Computed values

- non-crystalline SiO2 carrying 4.1 Si-CH3 moieties per nm², etch step (*O)3Si(CH3) + HF(g) + HF(g) → (*O)3SiF + CH4(g) + HF(g) (HF replacing CH3, with a second HF as the proton's relay), at the Si that starts bonded to O at 1.61, O at 1.64, O at 1.66 and C at 1.84 Å, whose 1.84 Å bond breaks, 1.45 nm² cell: transition-state theory on rev-vdW-DF2//r2SCAN+rVV10 (remark: r2SCAN+rVV10 missed its lab check on barriers; a higher saddle may lie on the way; may include the release of crowding strain; one patch of a glass that a learned potential made; one site of one small amorphous model) decadic logarithm of the barrier-crossing rate constant in s⁻¹ from the adsorbed state at 25 °C -26.7, decadic logarithm of the barrier-crossing rate constant in s⁻¹ from the adsorbed state at 250 °C -10.4, decadic logarithm of the barrier-crossing rate constant in s⁻¹ from the adsorbed state at 600 °C -1.9